Simulation summary

r2SCAN+rVV10 gives SrHfO₃(010) (Pnma) on a Ba₂ZrO₄(001) (I4/mmm) substrate a separation work of 2.87 J m-2, a closest atomic contact across the interface of 2.09 Å and a potential step due to the interface dipole of 1.83 eV.